formula, case, functional, remark, result
hydroxylated α-cristobalite SiO2(101) with 4.9 single silanols per nm², "reaction O-Hf(C5H5)(NMe2)2* + MeOH → O-Hf(C5H5)(NMe2)(OMe)* + HNMe2 (co-reactant's ligand exchange; following O-H* + HfCp(NMe2)3 → O-Hf(C5H5)(NMe2)2* + HNMe2; the grafted Hf is bonded to one O of the surface), 1.63 nm² supercell", r²SCAN+rVV10, -, "d_Hf-O (new bond, final state) 2.01 Å; d_H-O (new bond, final state) 0.98 Å"
"native oxide of tungsten, modeled as amorphous WO3 with 4.1 OH per nm²", "reaction O-H* + HfCl4 → O-HfCl3* + HCl, surface cell area 1.46 nm²", r²SCAN+rVV10, one patch of a glass that a learned potential made, "r(Hf–O) for the bond formed, product structure 2.20 Å"
"amorphous Si2N2O slab bearing NH2 (1.7 nm⁻²), OH (3.4 nm⁻²) and NH (3.4 nm⁻²)", "reaction O-H* + HfCl4 → O-HfCl3* + HCl, surface cell area 1.18 nm²", r²SCAN+rVV10, its edge-sharing tetrahedra may be unusually reactive; one patch of a glass that a learned potential made; the slab has a lower form, "r(Hf–O) for the bond formed, product structure 1.92 Å"
amorphous Ta2O5 with 4.7×10¹⁴ OH/cm², "reaction O-H* + HfI4 → O-HfI3* + HI, surface cell area 1.27 nm²", r²SCAN+rVV10, one patch of a glass that a learned potential made; the slab has a lower form, "r(Hf–O) for the bond formed, product structure 1.96 Å"
"hydroxylated monoclinic HfO2(-111), with 2.3 terminal OH and 2.3 bridging OH per nm²", "reaction O-Hf(NEt2)3* + H2O → O-Hf(NEt2)2(OH)* + HNEt2 (co-reactant's ligand exchange; following O-H* + Hf(NEt2)4 → O-Hf(NEt2)3* + HNEt2; the grafted Hf is bonded to two O of the surface), 1.31 nm² cell", r²SCAN+rVV10, -, "d_Hf-O (new bond, final state) 2.06 Å"
hydroxylated alpha-Al2O3 (0001) surface with 15.3 bridging OH groups per square nanometre, "reaction O-HfCl3* + H2O → O-HfCl2(OH)* + HCl (co-reactant's ligand exchange; following O-H* + HfCl4 → O-HfCl3* + HCl; the grafted Hf is bonded to one O and two OH of the surface), 1.37 nm² supercell", r²SCAN+rVV10, -, "d_Hf-O (new bond, final state) 1.97 Å"
"monoclinic ZrO2(-111), hydroxylated (4.5 bridging OH per nm²)", "reaction O-H* + Hf(NO3)4 → O-Hf(NO3)3* + HNO3, surface cell area 1.33 nm²", r²SCAN+rVV10, -, "r(Hf–O) for the bond formed, product structure 1.90 Å"
bare anatase TiO2 (101) slab, "reaction Hf(NMe2)4 → Hf(NMe2)3* + NMe2* (dissociative adsorption), 1.16 nm² supercell", r²SCAN+rVV10, -, "d_Hf-O (new bond, final state) 2.03 Å; d_N-Ti (new bond, final state) 1.91 Å"